DFT results

Q: What does DFT-PBEsol give for Rb2KB2Ta3O12 in #38?
A: The electron effective mass is 0.54 m_e.

Q: What does DFT-PBEsol give for an intermetallic Pd2Au(001) slab in #63 (thickness t = 4.0 Å)?
A: The surface energy is 1.7 J/m2.

Task: estimate the PBE+D3 result for a NaGeN(11-20) slab in #186 (thickness t = 4.7 Å).
Answer: electron affinity 1.8 eV

Task: estimate the DFT (LDA) result for Cu2GaAlO4 in P-3m1.
Answer: calculated smallest direct gap 2.296 eV